compound & space group & case & method & remark & result \\
\hline
MoP & P$\bar{6}$m2 & beryllium impurity atoms dissolved, Δμ$_i$ ≤ 0 and vacancy E$_f$ ≥ 0 as the only bounds on the rich limits, no limits from other compounds & RPBE on r2SCAN geometries & the same calculation in r2SCAN missed its lab check & equilibrium activation energy of diffusion by P vacancies, from its most stable site (Mo-rich) 3.55 eV; equilibrium activation energy of diffusion by P vacancies, from its most stable site (P-rich) 4.95 eV \\
hydroxylated wurtzite ZnO(0001) (5.6 bridging OH/nm²) & - & Cl atom (in Cl2Ga; bonded to Ga, and to Zn of the surface) of the adsorbed product of the step O-H* + GaCl3 → O-GaCl2* + HCl, areal coverage of 0.92 per square nanometer & r2SCAN ΔSCF on r2SCAN+rVV10 geometries & its lab check passed, but had no case like this; the slab has an unscreened polarization field; the slab's own field lowers the top's lines by roughly 0.2 eV against the substrate's; the product may have lower forms & core-level Cl 2p3/2 binding energy (from the vacuum level of the adsorbate-free surface, calibrated to one measured line) 202.53 eV \\
amorphous In-Ga-O with In:Ga = 2:1 & - & O atom (neighbours Ga at 1.86 Å (which has 4 O), In at 2.10 Å (5 O), In at 2.14 Å (6 O)), melt-quench model no. 8, without defects, 1 eV smearing, energy calibration from the experimental ZnO peak position & LAK with a full core hole on r2SCAN geometries & such values missed their lab check; a learned potential made the glass & onset of the O K-edge absorption (where the cross-section reaches 0.25 Mb) 531.93 eV; centroid of the O K-edge absorption (over 528 to 548 eV) 538.31 eV; peak energy of the O K-edge absorption (1st of 2 peaks) 534.1 eV; peak energy of the O K-edge absorption (2nd of 2 peaks) 538.4 eV \\
RhF$_6$* → RhF$_5$* + F* on Rh(111) precovered with 7.9 CO/nm² & - & simulation cell of 1.01 nm² in the surface plane & RPBE//rev-vdW-DF2 & any barrier to entering the layer is left out & energy of the transition state relative to the gas-phase reactant -0.70 eV \\
transition state of the gas-phase ligand exchange Sn(N(CH3)2)4 + SiH2Cl2 → Sn(N(CH3)2)3Cl + SiH2ClN(CH3)2 & - & S = 0 pathway & ωB97X-D3(BJ) & - & Sn-N distance (breaking bond) 2.18 Å; Sn-N Mayer bond order (breaking bond) 0.51; Si-Cl distance (breaking bond) 2.31 Å; Si-Cl Mayer bond order (breaking bond) 0.69; Sn-Cl distance (forming bond) 2.73 Å; Sn-Cl Mayer bond order (forming bond) 0.41 \\
non-crystalline In–Ga–Zn oxide with [In]:[Ga]:[Zn] = 2:1:3 & - & Ga atom (with a share of the trapped electrons; neighbours O at 1.91, 1.92 and 1.99 Å; nearest metal Zn at 2.59 Å; 1.39 Å from the defect) at an O vacancy (charge 0; the missing O was bonded to 1 Ga and 2 Zn; nearest metals Ga at 1.4 Å, Zn at 1.5 Å, Zn at 2.1 Å, Zn at 3.1 Å and In at 3.5 Å) & LAK ΔSCF on r2SCAN geometries & not checked against measurements; a learned potential made the glass & core-level Ga 2p binding-energy shift (relative to its element's mean in the defect-free film) -0.39 eV \\
unpassivated, adsorbate-free Ge(001) surface, 2×1 & - & neutral Bi atom on Ge's site, 1.28 nm² slab cell & HSE06-D3(BJ)//r2SCAN+rVV10 & r2SCAN+rVV10 missed its lab check & segregation energy from the ninth atomic layer to the second atomic layer (negative if favourable) -0.69 eV; segregation energy from the ninth atomic layer to the third atomic layer (between the dimer rows) (negative if favourable) -0.49 eV; segregation energy from the ninth atomic layer to the third atomic layer (under a dimer row) (negative if favourable) -0.36 eV; segregation energy from the ninth atomic layer to the fourth atomic layer (between the dimer rows) (negative if favourable) -0.43 eV; segregation energy from the ninth atomic layer to the fourth atomic layer (under a dimer row) (negative if favourable) -0.33 eV; segregation energy from the ninth atomic layer to the sixth atomic layer (negative if favourable) -0.21 eV \\
WZ Al$_{0.86}$Sc$_{0.14}$N(0001) between Mo-terminated MoN(0001) plates with no voltage across them & - & 8 cation monolayers, alloy ordered with zigzag chains of the minor cation, misfit taken up by straining the NiAs-type MoN, atomically abrupt interfaces, no domain walls & r2SCAN+rVV10 & the same calculation in HSE06 missed its lab check & electron barrier (interface that the polarization points away from) 1.50 eV; electron barrier (interface that the polarization points toward) 2.09 eV; hole barrier (interface that the polarization points away from) 2.42 eV; hole barrier (interface that the polarization points toward) 1.83 eV \\
O-vacancy defect in an a-In-Hf-O film composition of In:Hf = 5:1 (atomic) & - & site average, E$_F$ at the conduction-band edge, referenced to ½O$_2$ & HSE06 (relaxed in HSE06) & a learned potential made the glass; not checked against measurements & formation energy (charge +2) 2.65 eV \\
CuCl$_2$(001) & - & reaction Cu(CH3COO)* + Cl* → Cu vacancy + CuCl(CH3COO)(g) at a top Cu atom (originally bonded to 4 Cl), lateral cell area of 1.67 nm² & rev-vdW-DF2//r2SCAN+rVV10 & not checked against measurements; a lower magnetic state may exist; its electronic state is in doubt & desorption energy of the etch product 2.28 eV \\
Mn substitutionals on Ti sites at the (113) TB in C54 TiSi$_2$ & - & areal solute density 2.79 atoms/nm², lattice parameters ordered a < b < c & r2SCAN & - & shortest Mn-Si distance 2.30 Å; Bader charge of the Mn solute -0.01 e; expansion normal to the boundary, relative to the clean one -0.05 Å \\
substitutional Zn at the Ir site of the Σ5 (310)[001] symmetric tilt grain boundary in CsCl-type IrAl & - & solute coverage of one atom per 0.85 nm² & RPBE & not checked against measurements & segregation energy from a substitutional site in bulk IrAl (negative if bound) (most stable site) -1.05 eV \\